First-principles data

compound; space group; functional; remark; mixing energy relative to Ag2TlAlS4 and Cu2TlAlS4 in the I-4 structure [meV per atom]
tetragonal CuAgTlAlS4; I-4; r2SCAN+D3(BJ); doubtful: it includes the strain energy of another functional's geometry; -4.782